Simulation summary

compound & space group & case & method & remark & result \\
\hline
TaNb7 & I4/mmm & neutral Ta-on-Nb antisite (site 1 of 3), 32-atom cell, Ta-rich & r2SCAN+SOC & doubtful: it includes the strain energy of another functional's geometry & formation energy 0.0 eV \\
orthorhombic AuPd$_6$Fe$_2$ & Fmmm, No. 69 & - & GGA-PBEsol & - & longitudinal speed of sound in a polycrystal 4.824 km/s; transverse speed of sound in a polycrystal 2.348 km/s; elastic Debye temperature 323.7 K \\
CdSbO2Cl & P21/m & - & DFT-LDA & doubtful: it includes the strain energy of another functional's geometry & formation energy -1.5 eV/atom \\
trigonal Zr$_5$Te$_6$ & P-3m1, No. 164 & K substituting for Zr (KZr) (site 1 of 4), on 1 of 15 sublattice sites & GGA-PBEsol & - & substitution energy 2.3 eV \\